DFT results

* LiIr3 (No. 44): LAK (remark: not checked against measurements) G/A (ballistic) across (001) 0.820 ×10¹⁵ S/m², G/A (ballistic) across (100) 1.15 ×10¹⁵ S/m², G/A (ballistic) across (010) 0.696 ×10¹⁵ S/m², G/A (ballistic) across (110) 1.14 ×10¹⁵ S/m², G/A (ballistic) across (101) 1.09 ×10¹⁵ S/m², G/A (ballistic) across (011) 0.826 ×10¹⁵ S/m²
* HfAu3 (No. 59), axes labelled so that a is shorter than b: DFT (r2SCAN) (remark: not checked against measurements) G/A (ballistic) across (001) 0.368 ×10¹⁵ S/m², G/A (ballistic) across (100) 0.491 ×10¹⁵ S/m², G/A (ballistic) across (010) 0.698 ×10¹⁵ S/m², G/A (ballistic) across (110) 0.555 ×10¹⁵ S/m², G/A (ballistic) across (101) 0.462 ×10¹⁵ S/m², G/A (ballistic) across (011) 0.548 ×10¹⁵ S/m²